Calculated properties

Crystal  Symmetry  Case  Theory  Remark  Result
tetragonal CaCuO2  P4/mmm  ε_[110] = -1.5%, uniaxial  PBEsol+DMFT  -  maximum long-time d-shell magnetic moment in the paramagnetic phase 0.225 μB; largest equal-time local magnetic moment of any d shell 0.789 μB; quasiparticle mass enhancement factor m*/mb 2.014
orthorhombic Sc4OSe3  Cmmm  -  DFT (PBEsol)  doubtful  λep 0.334; electron MFP at room temperature 3.763 nm
monoclinic Mg2Y2Cu2As3P  Cm  -  r2SCAN+D3(BJ)-ATM  -  energy of mixing ΔE_mix (reference states: MgYCuP2 and MgYCuAs2, both in space group P3m1) 9.281 meV/atom
tetragonal Hf2Ge  I4/mcm  -  HSE06 hybrid DFT  -  volume 19.3 Å³ per atom